## Na$_2$Tm$_2$B$_2$TeO$_{10}$ (P2$_1$/c)
r²SCAN shifted to the HSE06 gap results
remark: 4f levels left out
threshold energy for direct absorption of 1 per micrometer: 5.58 eV
calculated blueshift of the absorption onset from the bandgap: 0.50 eV
threshold energy for direct absorption of 10 per micrometer: 5.97 eV
α$_{direct}$ at λ = 589 nm: 0.00 per μm
maximum theoretical PV efficiency for a 0.5-micrometer-thick absorber (direct absorption only): 0.0 %

## Ba$_6$Bi$_2$Al$_{12}$O$_{27}$ (R3)
r²SCAN shifted to the HSE06 gap results
threshold energy for direct absorption of 1 per micrometer: 5.15 eV
calculated blueshift of the absorption onset from the bandgap: 0.43 eV
threshold energy for direct absorption of 10 per micrometer: 5.31 eV
α$_{direct}$ at λ = 589 nm: 0.00 per μm
maximum theoretical PV efficiency for a 0.5-micrometer-thick absorber (direct absorption only): 0.0 %

## NaCaUBr$_6$ (P-31c)
r²SCAN+U shifted to the HSE06 gap results
threshold energy for direct absorption of 1 per micrometer: 3.11 eV
calculated blueshift of the absorption onset from the bandgap: 0.01 eV
threshold energy for direct absorption of 10 per micrometer: 3.50 eV
α$_{direct}$ at λ = 589 nm: 0.00 per μm
maximum theoretical PV efficiency for a 0.5-micrometer-thick absorber (direct absorption only): 3.1 %

## Rb$_2$MnBr$_2$Cl$_2$ (Immm)
r²SCAN+U+rVV10 shifted to the HSE06 gap results
threshold energy for direct absorption of 1 per micrometer: 5.10 eV
calculated blueshift of the absorption onset from the bandgap: 0.46 eV
threshold energy for direct absorption of 10 per micrometer: 5.84 eV
α$_{direct}$ at λ = 589 nm: 0.00 per μm
maximum theoretical PV efficiency for a 0.5-micrometer-thick absorber (direct absorption only): 0.0 %

## rutile NiF$_2$ (P4$_2$/mnm)
r²SCAN+U shifted to the HSE06 gap results
threshold energy for direct absorption of 1 per micrometer: 6.42 eV
calculated blueshift of the absorption onset from the bandgap: 0.45 eV
threshold energy for direct absorption of 10 per micrometer: 6.65 eV
α$_{direct}$ at λ = 589 nm: 0.00 per μm
maximum theoretical PV efficiency for a 0.5-micrometer-thick absorber (direct absorption only): 0.0 %

## C$_6$H$_8$N$_2$O$_3$ (P-1)
r²SCAN+rVV10 shifted to the HSE06 gap results
threshold energy for direct absorption of 1 per micrometer: 3.97 eV
calculated blueshift of the absorption onset from the bandgap: 0.01 eV
threshold energy for direct absorption of 10 per micrometer: 4.00 eV
α$_{direct}$ at λ = 589 nm: 0.00 per μm
maximum theoretical PV efficiency for a 0.5-micrometer-thick absorber (direct absorption only): 0.0 %

## Cs$_4$K$_3$LiBr$_8$ (R-3m)
r²SCAN+rVV10 shifted to the HSE06 gap results
threshold energy for direct absorption of 1 per micrometer: 5.38 eV
calculated blueshift of the absorption onset from the bandgap: 0.04 eV
threshold energy for direct absorption of 10 per micrometer: 6.15 eV
α$_{direct}$ at λ = 589 nm: 0.00 per μm
maximum theoretical PV efficiency for a 0.5-micrometer-thick absorber (direct absorption only): 0.0 %

## Ca$_2$CrF$_6$ (P4$_2$/mnm)
r²SCAN+U shifted to the HSE06 gap results
threshold energy for direct absorption of 1 per micrometer: 6.48 eV
calculated blueshift of the absorption onset from the bandgap: 2.90 eV
threshold energy for direct absorption of 10 per micrometer: 8.92 eV
α$_{direct}$ at λ = 589 nm: 0.00 per μm
maximum theoretical PV efficiency for a 0.5-micrometer-thick absorber (direct absorption only): 0.2 %

## AlAsO$_4$ (Cmmm)
r²SCAN shifted to the HSE06 gap results
threshold energy for direct absorption of 1 per micrometer: 4.41 eV
calculated blueshift of the absorption onset from the bandgap: 0.83 eV
threshold energy for direct absorption of 10 per micrometer: 5.82 eV
α$_{direct}$ at λ = 589 nm: 0.00 per μm
maximum theoretical PV efficiency for a 0.5-micrometer-thick absorber (direct absorption only): 0.0 %

## SrMg$_2$MnSe$_4$ (Cmcm)
r²SCAN shifted to the HSE06 gap results
threshold energy for direct absorption of 1 per micrometer: 3.11 eV
calculated blueshift of the absorption onset from the bandgap: 0.34 eV
threshold energy for direct absorption of 10 per micrometer: 3.44 eV
α$_{direct}$ at λ = 589 nm: 0.00 per μm
maximum theoretical PV efficiency for a 0.5-micrometer-thick absorber (direct absorption only): 3.8 %

## CdAl$_2$SeS$_3$ (P1)
r²SCAN shifted to the HSE06 gap results
threshold energy for direct absorption of 1 per micrometer: 3.78 eV
calculated blueshift of the absorption onset from the bandgap: 0.19 eV
threshold energy for direct absorption of 10 per micrometer: 4.59 eV
α$_{direct}$ at λ = 589 nm: 0.00 per μm
maximum theoretical PV efficiency for a 0.5-micrometer-thick absorber (direct absorption only): 0.4 %

## KCdBO$_3$ (P6$_3$/mmc)
r²SCAN shifted to the HSE06 gap results
threshold energy for direct absorption of 1 per micrometer: 5.14 eV
calculated blueshift of the absorption onset from the bandgap: 1.12 eV
threshold energy for direct absorption of 10 per micrometer: 6.01 eV
α$_{direct}$ at λ = 589 nm: 0.00 per μm
maximum theoretical PV efficiency for a 0.5-micrometer-thick absorber (direct absorption only): 0.0 %

## Tl$_2$SiS$_3$ (P-1)
r²SCAN+rVV10 shifted to the HSE06 gap results
threshold energy for direct absorption of 1 per micrometer: 2.88 eV
calculated blueshift of the absorption onset from the bandgap: 0.23 eV
threshold energy for direct absorption of 10 per micrometer: 3.24 eV
α$_{direct}$ at λ = 589 nm: 0.00 per μm
maximum theoretical PV efficiency for a 0.5-micrometer-thick absorber (direct absorption only): 5.7 %

## Zn$_2$Ti$_3$O$_8$ (C2/m)
r²SCAN shifted to the HSE06 gap results
threshold energy for direct absorption of 1 per micrometer: 4.31 eV
calculated blueshift of the absorption onset from the bandgap: 0.38 eV
threshold energy for direct absorption of 10 per micrometer: 4.67 eV
α$_{direct}$ at λ = 589 nm: 0.00 per μm
maximum theoretical PV efficiency for a 0.5-micrometer-thick absorber (direct absorption only): 0.0 %

## Y6MgSi2S14 (P3)
r²SCAN shifted to the HSE06 gap results
threshold energy for direct absorption of 1 per micrometer: 3.48 eV
calculated blueshift of the absorption onset from the bandgap: 0.39 eV
threshold energy for direct absorption of 10 per micrometer: 3.81 eV
α$_{direct}$ at λ = 589 nm: 0.00 per μm
maximum theoretical PV efficiency for a 0.5-micrometer-thick absorber (direct absorption only): 1.6 %

## Sr$_2$Cu$_2$GaAlO$_7$ (Ima2)
r²SCAN shifted to the HSE06 gap results
threshold energy for direct absorption of 1 per micrometer: 3.60 eV
calculated blueshift of the absorption onset from the bandgap: 0.01 eV
threshold energy for direct absorption of 10 per micrometer: 3.63 eV
α$_{direct}$ at λ = 589 nm: 0.00 per μm
maximum theoretical PV efficiency for a 0.5-micrometer-thick absorber (direct absorption only): 0.9 %

## PbZrO$_3$ (Amm2)
r²SCAN shifted to the HSE06 gap results
threshold energy for direct absorption of 1 per micrometer: 4.01 eV
calculated blueshift of the absorption onset from the bandgap: 0.32 eV
threshold energy for direct absorption of 10 per micrometer: 4.71 eV
α$_{direct}$ at λ = 589 nm: 0.00 per μm
maximum theoretical PV efficiency for a 0.5-micrometer-thick absorber (direct absorption only): 0.0 %

## RbTi3NbO9 (Pmn21)
r²SCAN shifted to the HSE06 gap results
threshold energy for direct absorption of 1 per micrometer: 4.39 eV
calculated blueshift of the absorption onset from the bandgap: 0.30 eV
threshold energy for direct absorption of 10 per micrometer: 4.72 eV
α$_{direct}$ at λ = 589 nm: 0.00 per μm
maximum theoretical PV efficiency for a 0.5-micrometer-thick absorber (direct absorption only): 0.0 %

## FrIF4 (I4/mcm)
r²SCAN shifted to the HSE06 gap results
threshold energy for direct absorption of 1 per micrometer: 5.04 eV
calculated blueshift of the absorption onset from the bandgap: 0.44 eV
threshold energy for direct absorption of 10 per micrometer: 6.55 eV
α$_{direct}$ at λ = 589 nm: 0.00 per μm
maximum theoretical PV efficiency for a 0.5-micrometer-thick absorber (direct absorption only): 0.0 %

## Na2Sn(OH)6 (R-3)
r²SCAN+rVV10 shifted to the HSE06 gap results
threshold energy for direct absorption of 1 per micrometer: 5.62 eV
calculated blueshift of the absorption onset from the bandgap: 0.17 eV
threshold energy for direct absorption of 10 per micrometer: 6.41 eV
α$_{direct}$ at λ = 589 nm: 0.00 per μm
maximum theoretical PV efficiency for a 0.5-micrometer-thick absorber (direct absorption only): 0.0 %

## Ca3NBr3 (P21/m)
r²SCAN+rVV10 shifted to the HSE06 gap results
threshold energy for direct absorption of 1 per micrometer: 3.76 eV
calculated blueshift of the absorption onset from the bandgap: 0.03 eV
threshold energy for direct absorption of 10 per micrometer: 4.05 eV
α$_{direct}$ at λ = 589 nm: 0.00 per μm
maximum theoretical PV efficiency for a 0.5-micrometer-thick absorber (direct absorption only): 0.4 %

## Ca$_2$PbNpO$_6$ (R3)
r²SCAN shifted to the HSE06 gap results
threshold energy for direct absorption of 1 per micrometer: 3.17 eV
calculated blueshift of the absorption onset from the bandgap: 0.00 eV
threshold energy for direct absorption of 10 per micrometer: 3.37 eV
α$_{direct}$ at λ = 589 nm: 0.00 per μm
maximum theoretical PV efficiency for a 0.5-micrometer-thick absorber (direct absorption only): 3.0 %

## NaYbAs$_2$O$_7$ (C2)
r²SCAN shifted to the HSE06 gap results
threshold energy for direct absorption of 1 per micrometer: 5.21 eV
calculated blueshift of the absorption onset from the bandgap: 0.00 eV
threshold energy for direct absorption of 10 per micrometer: 9.38 eV
α$_{direct}$ at λ = 589 nm: 0.00 per μm
maximum theoretical PV efficiency for a 0.5-micrometer-thick absorber (direct absorption only): 0.0 %

## Cs$_2$GeSe$_3$ (C2/m)
r²SCAN+rVV10 shifted to the HSE06 gap results
threshold energy for direct absorption of 1 per micrometer: 2.95 eV
calculated blueshift of the absorption onset from the bandgap: 0.28 eV
threshold energy for direct absorption of 10 per micrometer: 3.45 eV
α$_{direct}$ at λ = 589 nm: 0.00 per μm
maximum theoretical PV efficiency for a 0.5-micrometer-thick absorber (direct absorption only): 5.0 %

## C$_{13}$H$_{18}$ClNO (P-1)
r²SCAN+rVV10 shifted to the HSE06 gap results
threshold energy for direct absorption of 1 per micrometer: 4.70 eV
calculated blueshift of the absorption onset from the bandgap: 0.01 eV
threshold energy for direct absorption of 10 per micrometer: 4.77 eV
α$_{direct}$ at λ = 589 nm: 0.00 per μm
maximum theoretical PV efficiency for a 0.5-micrometer-thick absorber (direct absorption only): 0.0 %

## monoclinic C12H14AgN7O3 (C2/c)
r²SCAN+rVV10 shifted to the HSE06 gap results
threshold energy for direct absorption of 1 per micrometer: 3.29 eV
calculated blueshift of the absorption onset from the bandgap: 0.10 eV
threshold energy for direct absorption of 10 per micrometer: 3.84 eV
α$_{direct}$ at λ = 589 nm: 0.00 per μm
maximum theoretical PV efficiency for a 0.5-micrometer-thick absorber (direct absorption only): 2.3 %

## ZrBr4 (P2/c)
r²SCAN+rVV10 shifted to the HSE06 gap results
threshold energy for direct absorption of 1 per micrometer: 3.91 eV
calculated blueshift of the absorption onset from the bandgap: 0.13 eV
threshold energy for direct absorption of 10 per micrometer: 4.05 eV
α$_{direct}$ at λ = 589 nm: 0.00 per μm
maximum theoretical PV efficiency for a 0.5-micrometer-thick absorber (direct absorption only): 0.1 %

## C$_{18}$H$_{12}$N$_2$O$_6$ (P-1)
r²SCAN+rVV10 shifted to the HSE06 gap results
threshold energy for direct absorption of 1 per micrometer: 3.09 eV
calculated blueshift of the absorption onset from the bandgap: 0.09 eV
threshold energy for direct absorption of 10 per micrometer: 3.09 eV
α$_{direct}$ at λ = 589 nm: 0.00 per μm
maximum theoretical PV efficiency for a 0.5-micrometer-thick absorber (direct absorption only): 3.4 %

## CaYGa3O7 (Cmm2)
r²SCAN shifted to the HSE06 gap results
threshold energy for direct absorption of 1 per micrometer: 4.98 eV
calculated blueshift of the absorption onset from the bandgap: 0.03 eV
threshold energy for direct absorption of 10 per micrometer: 5.70 eV
α$_{direct}$ at λ = 589 nm: 0.00 per μm
maximum theoretical PV efficiency for a 0.5-micrometer-thick absorber (direct absorption only): 0.0 %

## CuSeO$_3$ (P-1)
r²SCAN shifted to the HSE06 gap results
threshold energy for direct absorption of 1 per micrometer: 3.17 eV
calculated blueshift of the absorption onset from the bandgap: 0.03 eV
threshold energy for direct absorption of 10 per micrometer: 3.68 eV
α$_{direct}$ at λ = 589 nm: 0.00 per μm
maximum theoretical PV efficiency for a 0.5-micrometer-thick absorber (direct absorption only): 2.9 %

## NaLiY$_2$Cl$_8$ (Cmmm)
r²SCAN+rVV10 shifted to the HSE06 gap results
threshold energy for direct absorption of 1 per micrometer: 6.16 eV
calculated blueshift of the absorption onset from the bandgap: 0.89 eV
threshold energy for direct absorption of 10 per micrometer: 6.48 eV
α$_{direct}$ at λ = 589 nm: 0.00 per μm
maximum theoretical PV efficiency for a 0.5-micrometer-thick absorber (direct absorption only): 0.0 %

## Rb$_3$SrMg$_2$F$_9$ (P-3m1)
r²SCAN shifted to the HSE06 gap results
threshold energy for direct absorption of 1 per micrometer: 9.16 eV
calculated blueshift of the absorption onset from the bandgap: 0.24 eV
threshold energy for direct absorption of 10 per micrometer: 9.87 eV
α$_{direct}$ at λ = 589 nm: 0.00 per μm
maximum theoretical PV efficiency for a 0.5-micrometer-thick absorber (direct absorption only): 0.0 %